formula  case  functional  donor transition level of the dopant below the conduction-band minimum [eV]  depth of the defect's deepest level from the nearer band edge [eV]  acceptor level position above Ev [eV]
arsenopyrite (FeAsS)  point defect Co_Fe  r2SCAN, against HSE06's band edges  0.43  0.43  1.25